Calculated properties

r²SCAN+U shifted to the HSE06 gap gives In1 Mg2 O6 W1 [P1] a computed onset above band gap of 0.36 eV, an onset of direct absorption at 10 per μm of 4.12 eV, a direct absorption at 589 nm of 4.8 per μm and an efficiency of an ideal solar cell 0.5 μm thick by direct absorption of 16.9 %.